{"formula": "Σ = 5 (210) symmetric tilt boundary about [001] in fcc copper decorated with substitutional selenium", "case": "coverage of 1 Se per 0.14 nm² of grain boundary, strained in tension perpendicular to the boundary at 0 K without Poisson contraction, 30-site bicrystal supercell with a smallest lateral dimension of 3.6 Å and boundaries separated by 12 Å", "xc": "r²SCAN", "remark": "a rearranged structure's, as it gave way in part first, so it may depend much on the loading steps", "mean in-plane stress at the peak normal stress, tension positive [GPa]": 8.8, "τ_b at peak σ_n [GPa]": 0.0}
{"formula": "perfect crystal of hcp Ru", "case": "pure uniaxial strain normal to (10-13) at 0 K, in the smallest cell, which cannot slip", "xc": "r²SCAN", "mean in-plane stress at the peak normal stress, tension positive [GPa]": 18.6}
{"formula": "interstitial O at the Σ5 (310)[001] symmetric tilt grain boundary in bcc Mo", "case": "one O atom per 0.31 nm² of boundary, pulled along its normal at 0 K with the lateral lattice held, 52-site bicrystal 5.2 Å across at its narrowest with boundaries 13 Å apart", "xc": "r²SCAN", "remark": "a rearranged structure's, as it gave way in part first, so it may depend much on the loading steps", "mean in-plane stress at the peak normal stress, tension positive [GPa]": 14.8, "τ_b at peak σ_n [GPa]": 0.0}